When Y₂LuAlO (P4/mmm, #123) is calculated with PBEsol, the wavenumber of the lowest-lying optical phonon at the Brillouin zone centre (negative if imaginary) is 118.9 cm-1.

When PbSe₂ (lead diselenide) (P4₂/mnm, #136) is calculated with vdW-DF3-opt2, the wavenumber of the lowest-lying optical phonon at the Brillouin zone centre (negative if imaginary) is -69.43 cm-1.

When wurtzite cadmium sulfide (P6₃mc, #186) (-2% uniaxial deformation along [0001]) is calculated with r²SCAN, the wavenumber of the lowest-lying optical phonon at the Brillouin zone centre (negative if imaginary) is 41.92 cm-1, the average κ_L at 300 K is 14.08 W m-1 K-1, the κ_ph(300 K) perpendicular to the c axis is 14.10 W m-1 K-1, the κ_L along the c axis at 300 K is 14.05 W m-1 K-1 and the directionally averaged lattice thermal conductivity at 300 K without isotope scattering is 14.81 W m-1 K-1. When unstrained CdS (P63mc) is measured, the thermal conductivity is 0.2 W/(cm K) (300 K). When unstrained CdS (greenockite, P63mc) is measured, the thermal conductivity is 14 W/(m K) (in the basal plane) and the thermal conductivity is 16 W/(m K) (along c).

When Bi₂SnTe (I4̄2d, #122) is calculated with r²SCAN, the wavenumber of the lowest-lying optical phonon at the Brillouin zone centre (negative if imaginary) is -44.42 cm-1.

We ran PET-MAD-S 1.6 (machine-learned potential) on L12 TaCo₃ (Pm3̄m, #221) (-0.75% (001) biaxial strain) and found that its wavenumber of the lowest-lying optical phonon at the Brillouin zone centre (negative if imaginary) is 175.5 cm-1.

We ran EAM (force field) on hcp cobalt (+1.5% shear, axes [11̄00] and [0001]) and found that its wavenumber of the lowest-lying optical phonon at the Brillouin zone centre (negative if imaginary) is 131.1 cm-1.

When ordered CdS₀.₂Te₀.₈ (I4̄, #82) (+1.12% shear, axes [001] and [110]) is calculated with Stillinger-Weber (force field), the wavenumber of the lowest-lying optical phonon at the Brillouin zone centre (negative if imaginary) is 73.60 cm-1.

We ran PBEsol on Ag2Te2Se (C2/m) and found that its wavenumber of the lowest-lying optical phonon at the Brillouin zone centre (negative if imaginary) is 45.30 cm-1.

When ScHfP2 (P4/mmm) is calculated with BEEF-vdW, the wavenumber of the lowest-lying optical phonon at the Brillouin zone centre (negative if imaginary) is 117.6 cm-1.

We ran HSE06 on AuGaSTe (Cc, #9) and found that its wavenumber of the lowest-lying optical phonon at the Brillouin zone centre (negative if imaginary) is 23.32 cm-1.

When Na₂PoI₆ (I4/m, #87) is calculated with PBEsol, the wavenumber of the lowest-lying optical phonon at the Brillouin zone centre (negative if imaginary) is -45.48 cm-1, the average electronic part of the relative permittivity is 5.991 and the polarization-averaged long-wavelength refractive index is 2.448.

We ran AM05 on B1 zinc oxide (+1% [001] uniaxial strain, lateral dimensions fixed) and found that its wavenumber of the lowest-lying optical phonon at the Brillouin zone centre (negative if imaginary) is 183.5 cm-1.